Computed values

According to r2SCAN with the gap of HSE06, with independent particles, TaKN2 [I-42d, tetragonal] (gap: HSE06, wavelength: 248, period: 100, width: 30, height: 150) has a film's refractive index n at 248 nm of 2.29 and a film's extinction coefficient k at 248 nm of 1.68.
At the DD-r2SCANH with spin-orbit coupling level, ZrGe2O6 [P4_2/mnm, tetragonal] shows a calculated band gap of 5.4 eV.
At the r²SCAN level, Ag6Ca [I4/mmm, tetragonal] shows a volume of 20 Å³ per atom.
Measurements on V2O5 (Pmmn) find a bulk modulus of 50 GPa. According to r²SCAN, V2O5 [P4/n, tetragonal] has a bulk modulus of 31 GPa.
At the r2SCAN+rVV10 level, Sn4Ba2Te5S [P-3m1, trigonal] shows a density of 5.82 g/cm³, an energy above competing phases of 36 meV/atom and a cohesive energy of 3.74 eV/atom.
At the r²SCAN level, PdLi2H4 [I4/mmm, tetragonal] shows a bulk modulus of 32 GPa.
At the r2SCAN+rVV10 level, ScLuBr4Cl2 [C2/m, monoclinic] shows an energy above competing phases of 30 meV/atom.
At the r²SCAN level, WTiBiO6 [F-43m, cubic] shows a least plasma energy over polarisations of 4.05 eV, a ratio of the second-greatest to the greatest of the three principal plasma energies of 1, a share of sunlight that a flat surface absorbs of 58 %, a transmittance of daylight through a film 10 nm thick of 93 %, a plasmonic quality −ε1/ε2 at 633 nm of 0.00 and a reflectance at 633 nm of 2 %.
According to G0W0 with spin-orbit coupling, AlCdMgBiTe2 [Imm2, orthorhombic] has a calculated band gap of 0.7 eV.
According to isotropic Eliashberg theory in r2SCAN, Ti4CN3 [R-3m, rhombohedral] has a superconducting temperature by isotropic Eliashberg theory of 5.9 K.
At the Boltzmann equation in PET-MAD, on a structure that the potential relaxed and DFT didn't level, GaSiP [P3m1] (temperature: 300) shows a mean lattice thermal conductivity at 300 K by the Boltzmann equation in a learned potential of 49.60 W/(m K), a lattice thermal conductivity in its best direction at 300 K by the Boltzmann equation in a learned potential of 52.59 W/(m K), a lattice thermal conductivity in its worst direction at 300 K by the Boltzmann equation in a learned potential of 43.61 W/(m K), a ratio of the best direction's lattice thermal conductivity to the worst's at 300 K by the Boltzmann equation in a learned potential of 1.21, a mean lattice thermal conductivity with one isotope of each element at 300 K by the Boltzmann equation in a learned potential of 51.58 W/(m K) and a mean width of the phonons, as a share of their frequency, at 300 K by the Boltzmann equation in a learned potential of 0.60 %.
According to r2SCAN with the coupling to phonons, Mg6B2N [P-6m2] (spin-orbit: if heavy) has a Sommerfeld coefficient γ in r2SCAN, with any correction for spin-orbit coupling of 9.34 mJ/(mol K²).
At the r2SCAN+U level, SnNiSi2O7 [C2, monoclinic] shows a volume of 11 Å³ per atom.
At the r²SCAN level, VLa3O7 [Cm, monoclinic] shows a shear modulus of 42 GPa and a Young's modulus of 112 GPa.
According to r2SCAN+rVV10, Bi3Pb4 [I-43d, cubic] has a volume of 32 Å³ per atom.
At the r2SCAN+U level, SnNiO3 [R3c, rhombohedral] shows a density of 6.79 g/cm³ and an energy above competing phases of 22 meV/atom.